First-principles data

DFT-HSE06 run on C (carbon) in No. 227, silicon-vacancy pair (Si_C–v_C), charge +1, spin 1/2, about C2h symmetry, nucleus: C with 4 C at 1.54 to 1.56 Å, 1.54 Å from the atom with the most spin, mean of 2 alike finished: ¹³C Fermi contact term a = -7.09 MHz, dipolar ¹³C hyperfine coupling constant T (A∥ = a_iso + 2T) = 0.87 MHz, N↑ − N↓ in the atom's Voronoi cell = 0.000 electrons, atomic s spin population ρ_s (PAW sphere) = -0.001 electrons, N_p↑ − N_p↓ in the atom's PAW sphere = -0.002 electrons
DD-PBE0 on HSE06 geometries run on 4H-SiC in P63mc, B on C's site next to Mg on Si's site, 4H polytype, charge -2, spin 1/2, on the quasi-cubic site of C and the quasi-cubic site of Si, about C3v symmetry, nucleus: C with 4 Si at 1.89 to 1.91 Å, 5.23 Å from the atom with the most spin finished: ¹³C Fermi contact term a = 8.60 MHz, dipolar ¹³C hyperfine coupling constant T (A∥ = a_iso + 2T) = 0.16 MHz, N↑ − N↓ in the atom's Voronoi cell = 0.002 electrons